Compound & Space group & Case & Functional & Remark & Result \\
\hline
Mo & Im$\bar{3}$m & C_i–Cl_Mo defect pair, 108-atom host supercell & PBEsol on rescaled r2SCAN geometries & not checked against measurements; the interaction reaches far, so further shells and periodic images may matter & binding energy (of the most stable configuration found, positive if they attract) 0.855 eV \\
NiSi & Pnma & Ga-O pair (Ga on Si's site and O off-centre on a vacant Ni site), MnP type structure, 96-site supercell, 2.03 Å apart, on lattice sites 2.31 Å apart, sharing no host neighbours, O beside 2 Si & RPBE on rescaled r2SCAN geometries & not checked against measurements; may include binding to the vacancy beside O & binding energy (positive if they attract) 0.163 eV \\